First-principles data

the reaction HCl* → Cl* + H* on Si-terminated tetragonal MoSi2(112) precovered with 14.5 O per nm², 1.24 nm² cell by harmonic transition-state theory on RPBE//rev-vdW-DF2 (remark: the surface itself rearranges; the layer rearranges into a higher form than its reference, and a lower one may exist; the layer has a lower arrangement that the search missed; may include a further rebuilding of the surface) -> log10(k_rev/s⁻¹) at 300 °C, per site at unit coverages -4.1
MoO(OH)I2* → MoOI2* + OH* on Mo(111) by harmonic transition-state theory on r2SCAN+rVV10//rev-vdW-DF2 (remark: the same calculation in rev-vdW-DF2 missed its lab check on barriers; a bond is so stretched that an adsorbate may be little more than its pieces; the barrier may be far too high, as the path may not begin at the reactant's lowest pose; only an estimate, as no saddle converged) -> log10(k_rev/s⁻¹) at 300 °C, per site at unit coverages 3.9
reaction Ru(EtCp)(dmpd)* + O* → Ru(cyclo[C(CHCH3)CHCHCHCH])(dmpd)* + OH* on Ru(0001), dmpd: 2,4-dimethylpentadienyl by harmonic transition-state theory on optB88-vdW//rev-vdW-DF2 (remark: the same calculation in rev-vdW-DF2 missed its lab check on barriers; no saddle, and the path may rise further) -> log10(k_rev/s⁻¹) at 300 °C, per site at unit coverages -14.4
H atom transfer from adsorbed CHNH to the Si-terminated C54-TiSi2(111) surface, leaving CNH* by harmonic transition-state theory on optB88-vdW//rev-vdW-DF2 (remark: the same calculation in rev-vdW-DF2 missed its lab check on barriers; the surface itself rearranges) -> log10(k_rev/s⁻¹) at 300 °C, per site at unit coverages 8.1
reaction Rh(cyclo[CH2CHCHCHCHCH])(MeCp)* → Rh(MeCp)* + cyclo[CH2CHCHCHCHCH]* on Rh(211) by harmonic transition-state theory on r2SCAN+rVV10//rev-vdW-DF2 (remark: the same calculation in rev-vdW-DF2 missed its lab check on barriers; the slab's lower magnetic state isn't used) -> log10(k_rev/s⁻¹) at 300 °C, per site at unit coverages 5.8